Calculated properties

r2SCAN meta-GGA gives AgGaSnSe4 (I-4) an average volume per atom of 27.5 Å3/atom.